First-principles data

Crystal	Symmetry	Case	Functional	Remark	Result
monoclinic SrTaP2O8	C2/m, No. 12	(001) plane strained biaxially by -1%	PBEsol	-	unit-cell parameter a 8.158 Å; lattice parameter b 5.269 Å; unit-cell edge length c 7.489 Å; volumetric mass density 4.738 g/cm3; average distance from each atom to its closest neighbor 1.659 Å; smallest first-neighbour distance of phosphorus 1.509 Å
Sr2In3Sn	Cm	-	PET-OMAD-S (machine-learned potential)	without LO-TO splitting	highest phonon wavenumber at q = 0 (without LO–TO splitting) 186 cm-1
1T-niobium(IV) selenide	-	[11-20]–[0001] shear strain: +3.6%	BEEF-vdW	-	mean density of states in a window of roughly ±0.2 eV centred on E_F 0.641 states/eV per atom; average electron speed at the Fermi level 4.258 10⁵ m/s; strain energy 0.582 meV per atom; stress in shear 0.215 GPa
trigonal LiRuF6	P312, No. 149	(0001) plane strained biaxially by -1.2%	MS2	-	net spin moment 0.38 μ_B/atom
tetragonal Cs2KMoBrF5	I4mm, No. 107	-	PBEsol	-	elastic Debye temperature θ_D 165.6 K
tetragonal Li2AgCu2	I4/mmm, No. 139	-	r2SCAN	-	volumetric mass density 6.169 g/cm3; average distance from each atom to its closest neighbor 2.548 Å; average distance d_avg from Ag to the 12 nearest atoms 2.802 Å; average distance d_avg from Li to the 12 nearest atoms 2.730 Å
rhombohedral RbNaCdSnCl6	R3, No. 146	-	PBEsol	-	hole conductivity effective mass (directional harmonic mean) 1.054 m_0; G_VRH 8.43 GPa; E_VRH 22.88 GPa; C11 41.35 GPa; C12 22.99 GPa
monoclinic SnFBr	C2/m, No. 12	P = 2 GPa	HSE06	-	theoretical band gap 2.81 eV